First-principles data

When Fd-3m Si(100) on top of Fm-3m BaO(100) is calculated with r2SCAN+rVV10, the work of separation is 2.22 J/m², the shortest distance across is 1.75 Å and the interface dipole is 4.06 eV.
When Fm-3m LaTe(100) on top of Fm-3m CeO2(111) is calculated with r2SCAN+rVV10 (remark: this method failed a lab check: work of separation), the work of separation is 1.74 J/m².
When I-42d CuBSe2(103) on top of I-42d CuGaS2(103) is calculated with r2SCAN+rVV10, the work of separation is 1.71 J/m², the shortest distance across is 1.93 Å and the interface dipole is -0.469 eV.
We ran r2SCAN+rVV10 on Pnma IrGe(001) on top of I4/mmm KAgO(110), fit 2 (remark: this method failed a lab check: work of separation) and found that its work of separation is 0.926 J/m².